Calculated properties

the cubic NiAl(110)/tetragonal LaOF(101) interface was studied in r2SCAN+rVV10 with HSE06 band edges (remark: this method failed a lab check: a barrier's change between two metals on one substrate), where its n-type SBH equals 2.99 eV and its p-type SBH equals 3.40 eV. the cubic HfW$_{2}$(100)/orthorhombic SrBi$_{2}$Ta$_{2}$O$_{9}$(100) interface was studied in r2SCAN+rVV10 with HSE06 band edges (remark: this method failed a lab check: a barrier's change between two metals on one substrate), where its n-type SBH equals 0.72 eV and its p-type SBH equals 3.02 eV. amorphous Y0.7Hf0.3O1.2N0.3 on GaN was studied in r2SCAN with hybrid band edges (remark: a learned potential made the glass), where its E$_{v}$(GaN) - E$_{v}$(Y$_{0.7}$Hf$_{0.3}$O$_{1.2}$N$_{0.3}$) equals 0.003 eV. HfO$_{2}$(210) (polar orthorhombic hafnia structure) covered by Mo(110) was studied in r2SCAN+rVV10 (remark: this method failed a lab check: a work of adhesion's change between two substrates), where its ideal work of separation (W$_{sep}$) equals 1.78 J/m², its W$_{adh}$ (upper limit 2 × metal surface energy) equals 1.78 J/m² and its equilibrium contact angle equals 118 degrees. a hexagonal YGa$_{2}$(0001)/rhombohedral Bi$_{3}$Se$_{4}$(0001) stack was studied in r2SCAN+rVV10, where its separation work equals 2.48 J/m², its shortest film–substrate distance equals 2.87 angstrom and its junction contact potential equals -1.49 eV. Within HSE06 + SOC, the InAs/AlP$_{0.1875}$Sb$_{0.8125}$ heterojunction, coherently strained to (001)-oriented InAs is found to have an E$_{c}$(AlP$_{0.1875}$Sb$_{0.8125}$) - E$_{c}$(InAs) of 1.156 eV, an E$_{v}$(InAs) - E$_{v}$(AlP$_{0.1875}$Sb$_{0.8125}$) of -0.115 eV, a calculated E$_{g}$(InAs) of 0.300 eV and a calculated E$_{g}$(AlP$_{0.1875}$Sb$_{0.8125}$) of 1.340 eV. Within DFT (r2SCAN), a-Ge$_{0.9}$Ti$_{0.1}$O$_{2}$/1L WS$_{2}$ (remark: a learned potential made the glass; this method failed its lab check) is found to have a volumetric mass density of the gate dielectric of 3.523 g/cm3 and a high-frequency dielectric constant of the insulator of 2.685. Within r2SCAN+rVV10 with HSE06 band edges, orthorhombic SiSe$_{2}$(100) on orthorhombic LaInO$_{3}$(110) is found to have an E$_{v}$(SiSe$_{2}$) - E$_{v}$(LaInO$_{3}$) of 0.02 eV and an E$_{c}$(SiSe$_{2}$) - E$_{c}$(LaInO$_{3}$) of -1.67 eV.